First-principles data

crystal  space group  system  functional  remark  defect formation energy [eV]
Ti2NAs  R3m  neutral vacant Ti site (Va(Ti)) (site 1 of 2), 28 atoms per supercell, pure elements as reference  SG4  doubtful: it includes the strain energy of another functional's geometry  4.13
Hg7ZnTe8  Amm2  neutral Te vacancy (site 4 of 5), 32-atom cell, from the pure elements  r2SCAN meta-GGA  -  1.42
HfPt2S3Se3  P3m1  neutral vacant Se site (Va(Se)) (site 1 of 3), 36 atoms per supercell, pure elements as reference  r2SCAN+D3(BJ)  -  2.26
ordered Hg0.125Zn0.875S  Cm  neutral antisite Hg on the Zn sublattice (Hg(Zn)) (site 1 of 7), 32 atoms per supercell, pure elements as reference  HSE06 hybrid DFT  doubtful: it includes the strain energy of another functional's geometry  1.65
LuScZrO5  Cmc21  neutral Lu vacancy, 32-atom cell, from the pure elements  WC  doubtful: it includes the strain energy of another functional's geometry  13.78
Ac2MnO2Se2  P-1  neutral vacant Se site (Va(Se)), 28 atoms per supercell, pure elements as reference  HSE06 hybrid DFT  -  4.54
TiSn3S7Se  R3m  neutral S self-interstitial (S(i)), 24 atoms per supercell, pure elements as reference  MS2  doubtful: it includes the strain energy of another functional's geometry  1.04
CaIn2PbBr6  R3  neutral vacant In site (Va(In)) (site 2 of 2), 30 atoms per supercell, pure elements as reference  r2SCAN meta-GGA  -  1.26
CaPtAl  Pbcm  neutral antisite Pt on the Al sublattice (Pt(Al)), 24 atoms per supercell, pure elements as reference  PET-MAD-S 1.6 (machine-learned potential)  -  0.35
AuCu14Al  Amm2  neutral antisite Au on the Cu sublattice (Au(Cu)) (site 2 of 7), 48 atoms per supercell, pure elements as reference  AM05  doubtful: it includes the strain energy of another functional's geometry  -0.03
Ti8CO4  P-4m2  neutral Ti self-interstitial (Ti(i)), 26 atoms per supercell, pure elements as reference  PET-OMat-S (machine-learned potential)  -  5.49
YNi4In  F-43m  neutral interstitial N atom (N(i)), 24 atoms per supercell, pure elements as reference  r2SCAN+SOC  -  0.62
Fe2RhPd9  P4/mmm  neutral Pd-on-Rh antisite, 48-atom cell, from the pure elements  r2SCAN meta-GGA  -  -0.56
Nb14WPt  Cmmm  neutral interstitial C atom (C(i)), 32 atoms per supercell, pure elements as reference  r2SCAN meta-GGA  -  -0.60
Ba5Ga2Sb  Fmmm  neutral Ba vacancy (site 1 of 3), 32-atom cell, from the pure elements  HSE06 hybrid DFT  doubtful: it includes the strain energy of another functional's geometry  0.64
ZrSnS3Se  Pmn21  neutral Zr interstitial, 24-atom cell, from the pure elements  SevenNet-0+D3(BJ) (machine-learned potential)  -  -2.90
Fe6GeSi  P4/mmm  neutral C interstitial, 32-atom cell, from the pure elements  DFT-LDA  doubtful: it includes the strain energy of another functional's geometry  -0.52
ScHf2Ga9  P4/mmm  neutral Sc interstitial, 48-atom cell, from the pure elements  r2SCAN meta-GGA  -  1.03
SrLaRu2Si2  P4mm  neutral vacant La site (Va(La)), 24 atoms per supercell, pure elements as reference  DFT (PBEsol)  -  2.78
LaAgGeTe3  P21/m  neutral antisite Ge on the Te sublattice (Ge(Te)) (next to 1 Ag, 2 Ge and 3 La), 24 atoms per supercell, pure elements as reference  WC  doubtful: it includes the strain energy of another functional's geometry  2.40
FeBiO4  Cmmm  neutral O vacancy (4-fold site), 24-atom cell, from the pure elements  HSE06 hybrid DFT  doubtful: it includes the strain energy of another functional's geometry  1.21
CaPtP  P-3m1  neutral vacant P site (Va(P)), 54 atoms per supercell, pure elements as reference  DFT (PBEsol)  doubtful  3.13
In3Ga2AlSb6  P2  neutral O interstitial, 24-atom cell, from the pure elements  SevenNet-l3i5 (machine-learned potential)  -  -1.81
InGa3As2Sb2  Pmm2  neutral Sb vacancy (next to 2 Ga and 2 In), 32-atom cell, from the pure elements  PET-OMat-S (machine-learned potential)  -  1.45